| Formula | Symmetry | Case | Method | Result |
|---|---|---|---|---|
| Al2GaN2P | Cm | (100)-plane biaxial strain: +2.4% | DFT-PBEsol | elastic strain energy 13.27 meV per atom; average in-plane normal stress (+ tensile, − compressive) 6.527 GPa |
| LaSrPSe | R3m | (0001)-plane biaxial strain: -0.8% | vdW-DF2 | elastic strain energy 1.275 meV per atom; average in-plane normal stress (+ tensile, − compressive) -0.818 GPa |
| Zn3S2Se | R3m | (0001)-plane biaxial strain: +1.5% | DFT (LDA) | elastic strain energy 4.096 meV per atom; average in-plane normal stress (+ tensile, − compressive) 2.136 GPa |
| Al3InPSb3 | R3m | uniaxial [11-20] strain of -2% | AM05 | elastic strain energy 2.929 meV per atom; axial stress under uniaxial loading (tensile positive) -1.655 GPa |
| TiP2O6F2 | P-3m1 | (0001)-plane biaxial strain: +1.5% | rVV10 | elastic strain energy 4.204 meV per atom; average in-plane normal stress (+ tensile, − compressive) 3.450 GPa |
| Al2O3 | R3m | (0001)-plane biaxial strain: -1.5% | BLYP+D3(BJ) | elastic strain energy 7.382 meV per atom; average in-plane normal stress (+ tensile, − compressive) -8.868 GPa |
| In2Cd2Zn3S8 | F222 | (001) in-plane biaxial strain of -3.6%, no out-of-plane cell relaxation | DFT-r2SCAN | elastic strain energy 24.46 meV per atom; average in-plane normal stress (+ tensile, − compressive) -5.088 GPa |
| RhGeO4 | Cmmm | -1% uniaxial strain along [010] | MACE-MPA-0 (machine-learned potential) | elastic strain energy 1.126 meV per atom; axial stress under uniaxial loading (tensile positive) -3.501 GPa |
| zircon-type LuVO4 | I41/amd | -1.2% uniaxial strain along [001] | r²SCAN+D3(BJ)-ATM+SOC | elastic strain energy 1.624 meV per atom; axial stress under uniaxial loading (tensile positive) -3.462 GPa |
| GeBi2SeTe3 | R3m | +3.6% biaxial strain in the (11-20) plane, other dimensions held | rVV10 | elastic strain energy 18.49 meV per atom; average in-plane normal stress (+ tensile, − compressive) 2.238 GPa |
| NbAs2 | C2/m | (100) in-plane biaxial strain of +3%, no out-of-plane cell relaxation | DFT-PBEsol | elastic strain energy 28.87 meV per atom; average in-plane normal stress (+ tensile, − compressive) 8.096 GPa |
| Ca3SeC3 | Cmmm | +1.5% uniaxial strain along [010], other dimensions held | DFT-r2SCAN | elastic strain energy 2.434 meV per atom; axial stress under uniaxial loading (tensile positive) 2.433 GPa |